Within r²SCAN, GeIn2N4Zn [I-42m] (at a temperature of 600 K) is found to have a cubic anharmonicity of the forces at classical thermal amplitudes as a percentage of the harmonic term of 22, a four-phonon percentage of the total scattering rate of heat-carrying phonons of 9 and a percentage contribution of tunneling to thermal conductivity of 1.